Computed values

Compound & Space group & System & Method & Remark & Cell volume per atom [Å³/atom] \\
\hline
Ni4CuAgPb2 & P2_1/m & (2+2) SL & MACE-MPA-0 (machine-learned potential) & doubtful & 15 \\